CHfNZr (R-3m, No. 166) / PBEsol / DOS near EF (about ±0.4 eV): 0.234 states/eV per atom